Computed values

## CuPt (P4/mmm)
HISS results
density of states within about 0.2 eV of the Fermi energy: 0.367 states/eV per atom
average band velocity magnitude at EF: 8.685 10⁵ m/s

## YHfZn4 (P4/mmm), in the YHfCu4 lattice
hybrid DFT (HSE06) results
density of states within about 0.2 eV of the Fermi energy: 0.584 states/eV per atom